formula, method, remark, standard deviation over sites of the Fermi level at which charge states +1 and -1 have equal formation energy [eV]
substitutional chlorine impurity (Cl_O) in low-density (5.53 g cm⁻³) amorphous InGaZnO₄, DFT-r2SCAN, "a learned potential made the glass; not checked against measurements; some of its traps are shallow in r2SCAN, and may ionise in a larger cell", 0.12